Compound  Space group  Theory  Result  observed
Li6MnBr8  Fm-3m  r2SCAN+U  largest sphere-integrated spin magnetic moment 4.56 μ_B  -
AgCd2PuO6  R3  r2SCAN+U  largest sphere-integrated spin magnetic moment 1.49 μ_B  -
BaFeAgP  P4/nmm, #129  r²SCAN  largest sphere-integrated spin magnetic moment 2.52 μ_B  -
scheelite-type RbRuO4  -  r²SCAN  largest sphere-integrated spin magnetic moment 0.37 μ_B  -
HfTi3Ga2  Pmc21  r²SCAN  largest sphere-integrated spin magnetic moment 1.04 μ_B; energy difference E_non-AM − E_AM between the most stable non-altermagnetic and altermagnetic orders -34 meV per magnetic atom  -
Sr2Cu(OH)6  P21/c, #14  r2SCAN+U  largest sphere-integrated spin magnetic moment 0.71 μ_B; average spin splitting in the highest 1 eV of occupied states 0.019 eV; splitting between spin-up and spin-down bands averaged over the bottom 1 eV of empty states 0.002 eV  -
VPt12Ga3  P4/mmm, #123  r²SCAN  largest sphere-integrated spin magnetic moment 1.29 μ_B  -
LiPdIrF6  P-31c  r²SCAN  largest sphere-integrated spin magnetic moment 1.35 μ_B; average spin splitting in the highest 1 eV of occupied states 0.011 eV; splitting between spin-up and spin-down bands averaged over the bottom 1 eV of empty states 0.004 eV; energy difference E_non-AM − E_AM between the most stable non-altermagnetic and altermagnetic orders 6.6 meV per magnetic atom  -
LiLa4CoO8  Cmmm, #65  r2SCAN+U  largest sphere-integrated spin magnetic moment 1.70 μ_B  -
CaCrFeP2  I-4m2, #119  r²SCAN  largest sphere-integrated spin magnetic moment 2.60 μ_B  -
Rb2LiVBr6  C2/m  r2SCAN+U+rVV10  largest sphere-integrated spin magnetic moment 1.84 μ_B  -
Zr4FePd  P4/mcc, #124  r²SCAN  largest sphere-integrated spin magnetic moment 2.06 μ_B  -
Sr2YCu3O7  Pmmm, #47  r²SCAN  largest sphere-integrated spin magnetic moment 0.38 μ_B  -
Ti4CoBi2  I4/mcm, #140  r²SCAN  largest sphere-integrated spin magnetic moment 0.40 μ_B  -
KNiIrF6  Imma, #74  r2SCAN+U  largest sphere-integrated spin magnetic moment 1.73 μ_B; average spin splitting in the highest 1 eV of occupied states 0.014 eV; splitting between spin-up and spin-down bands averaged over the bottom 1 eV of empty states 0.032 eV; energy difference E_non-AM − E_AM between the most stable non-altermagnetic and altermagnetic orders 0.5 meV per magnetic atom  -
Ag2NiF4  Pbam, #55  r2SCAN+U  largest sphere-integrated spin magnetic moment 1.74 μ_B; average spin splitting in the highest 1 eV of occupied states 0.009 eV; splitting between spin-up and spin-down bands averaged over the bottom 1 eV of empty states 0.005 eV; energy difference E_non-AM − E_AM between the most stable non-altermagnetic and altermagnetic orders 0.2 meV per magnetic atom  -
V2O3  Pbca, #61  r2SCAN+U  largest sphere-integrated spin magnetic moment 1.56 μ_B; energy difference E_non-AM − E_AM between the most stable non-altermagnetic and altermagnetic orders -11 meV per magnetic atom  V2O3 (monoclinic): ordered moment = 1.2 μB (for V, low-temperature phase)
CsTlCoBr4  P21/m, #11  r2SCAN+U+rVV10  largest sphere-integrated spin magnetic moment 2.58 μ_B  -
V5Ru6Ge  P2/m, #10  r²SCAN  largest sphere-integrated spin magnetic moment 0.84 μ_B  -
WCrB2  I41md, #109  r²SCAN  largest sphere-integrated spin magnetic moment 1.11 μ_B  -
Ba3Bi2FeO9  P-3m1, #164  r2SCAN+U  largest sphere-integrated spin magnetic moment 3.91 μ_B  -
Cs2NiRh2Se4  Fmmm, #69  r2SCAN+rVV10  largest sphere-integrated spin magnetic moment 0.65 μ_B; energy difference E_non-AM − E_AM between the most stable non-altermagnetic and altermagnetic orders -75 meV per magnetic atom  -
Y4MgV3O12  P-1  r2SCAN+U  largest sphere-integrated spin magnetic moment 1.48 μ_B  -
NpPd2Si2  I4/mmm, #139  r²SCAN  largest sphere-integrated spin magnetic moment 3.72 μ_B  -